Simulation summary

r2SCAN gives EuPd2 in Fd-3m a log moment slope with log volume of -0.01 and a hydrostatic bulk modulus of 103 GPa.
r2SCAN predicts that Sc6Co5Cu in Immm has a log moment slope with log volume of 1.86 and a hydrostatic bulk modulus of 95.5 GPa.
r2SCAN gives V3SnC in Cmcm a log moment slope with log volume of 6.00 and a hydrostatic bulk modulus of 133 GPa.
r2SCAN+rVV10 predicts that TaMnS4 in P2/m has a log moment slope with log volume of 0.44 and a hydrostatic bulk modulus of 30.2 GPa.
r2SCAN predicts that Zn2CuNi6 in C2/m has a log moment slope with log volume of 1.87 and a hydrostatic bulk modulus of 189 GPa.
r2SCAN predicts that Fe15Co in Pm-3m has a log moment slope with log volume of 0.36 and a hydrostatic bulk modulus of 203 GPa.
r2SCAN predicts that ZnCa4Ba in P4/mmm has a log moment slope with log volume of -0.07 and a hydrostatic bulk modulus of 18.2 GPa.
r2SCAN gives PtIrCa in Imma a log moment slope with log volume of 5.25 and a hydrostatic bulk modulus of 165 GPa.
r2SCAN predicts that Co2P in Pnma has a log moment slope with log volume of 2.13 and a hydrostatic bulk modulus of 195 GPa.
r2SCAN gives FeIr2 in P-3m1 a log moment slope with log volume of 1.16 and a hydrostatic bulk modulus of 284 GPa.
r2SCAN gives Pt7VCa2P3 in I-4m2 a log moment slope with log volume of 0.48 and a hydrostatic bulk modulus of 165 GPa.
r2SCAN gives FeCoPd6 in P4/mmm a log moment slope with log volume of 0.11 and a hydrostatic bulk modulus of 182 GPa.
r2SCAN gives IrNi2Ti in P4/mmm a log moment slope with log volume of 3.35 and a hydrostatic bulk modulus of 239 GPa.
r2SCAN gives Ir5Fe in Amm2 a log moment slope with log volume of 0.87 and a hydrostatic bulk modulus of 329 GPa.
r2SCAN gives EuPdGa3 in Cmcm a log moment slope with log volume of 0.04 and a hydrostatic bulk modulus of 82.0 GPa.
r2SCAN gives Hg2La in P6/mmm a log moment slope with log volume of -2.15 and a hydrostatic bulk modulus of 52.7 GPa.
r2SCAN predicts that MnCoCuZn in F-43m has a log moment slope with log volume of 0.49 and a hydrostatic bulk modulus of 140 GPa.
r2SCAN predicts that NiCoSc4 in C2/c has a log moment slope with log volume of 3.25 and a hydrostatic bulk modulus of 67.8 GPa.
r2SCAN gives Sn2Co3S2 in R-3m a log moment slope with log volume of 1.00 and a hydrostatic bulk modulus of 112 GPa.
r2SCAN predicts that Fe4GaAl3 in Pmmm has a log moment slope with log volume of 0.84 and a hydrostatic bulk modulus of 140 GPa.
r2SCAN+rVV10 predicts that PaHSeBr in R3m has a log moment slope with log volume of 0.03 and a hydrostatic bulk modulus of 28.5 GPa.
r2SCAN predicts that Ru15Sr16O48 in P-1 has a log moment slope with log volume of 0.20 and a hydrostatic bulk modulus of 169 GPa.
r2SCAN predicts that Al2NiGd in Cmcm has a log moment slope with log volume of -0.06 and a hydrostatic bulk modulus of 88.5 GPa.
r2SCAN gives Y6In2Ga in P-62m a log moment slope with log volume of 0.03 and a hydrostatic bulk modulus of 55.7 GPa.
r2SCAN predicts that Ni7Ge in Fm-3m has a log moment slope with log volume of 1.07 and a hydrostatic bulk modulus of 210 GPa.
r2SCAN predicts that Fe3Ta2Ge in P63/mmc has a log moment slope with log volume of 1.86 and a hydrostatic bulk modulus of 191 GPa.
r2SCAN gives Os6Pb4O19 in I23 a log moment slope with log volume of 2.18 and a hydrostatic bulk modulus of 134 GPa.
r2SCAN gives AuPd2Rh in R-3m a log moment slope with log volume of 1.48 and a hydrostatic bulk modulus of 182 GPa.
r2SCAN gives Fe4TiHf in F-43m a log moment slope with log volume of 1.11 and a hydrostatic bulk modulus of 150 GPa.
r2SCAN predicts that AuLaBa2 in P4mm has a log moment slope with log volume of 0.46 and a hydrostatic bulk modulus of 21.2 GPa.
r2SCAN predicts that Zn2HfSc in P4/mmm has a log moment slope with log volume of 11.1 and a hydrostatic bulk modulus of 101 GPa.
r2SCAN gives Ru2NiSc6 in Fmmm a log moment slope with log volume of -2.89 and a hydrostatic bulk modulus of 72.7 GPa.